Cl on O's site in amorphous InGaZnO4 of low density (5.24 g/cm³), charge +1, as a chloride ion, with Cl bonded to Zn at 2.39 Å, Zn at 2.54 Å, In at 2.55 Å
functional: r²SCAN
remark: a learned potential made the glass
highest harmonic vibrational frequency of the defect atoms (host fixed): 261 cm⁻¹
Bader charge of that Cl: -0.62 e

substitutional fluorine impurity (F_O) in amorphous Ga2O3, charge -1, as a fluoride ion, with two electrons trapped near it, with F bonded to Ga at 1.94 Å, Ga at 2.06 Å
functional: r²SCAN
remark: a learned potential made the glass
highest harmonic vibrational frequency of the defect atoms (host fixed): 435 cm⁻¹
Bader charge of that F: -0.82 e

substitutional Cl on the O site in amorphous In-Ga-O (In:Ga = 1:2), charge +1, as a chloride ion, with Cl bonded to Ga at 2.31 Å, Ga at 2.43 Å, Ga at 2.53 Å
functional: r²SCAN
remark: a learned potential made the glass
highest harmonic vibrational frequency of the defect atoms (host fixed): 287 cm⁻¹
Bader charge of that Cl: -0.64 e

one added water molecule (whole or as two hydroxyls) in amorphous In-Zn oxide (In:Zn = 1:2), charge 0, as two hydroxyls, with O bonded to Zn at 1.96 Å, Zn at 1.99 Å, In at 2.21 Å, and O bonded to Zn at 1.95 Å, Zn at 2.11 Å
functional: r²SCAN
remark: a learned potential made the glass
highest harmonic vibrational frequency of the defect atoms (host fixed): 3601 cm⁻¹
mean q_Bader of that O: -1.29 e

F on O's site in amorphous In-Ga-Zn oxide (In:Ga:Zn = 1:4:1), charge +1, as a fluoride ion, with F bonded to Ga at 1.93 Å, In at 2.34 Å
functional: r²SCAN
remark: a learned potential made the glass
highest harmonic vibrational frequency of the defect atoms (host fixed): 375 cm⁻¹
Bader charge of that F: -0.80 e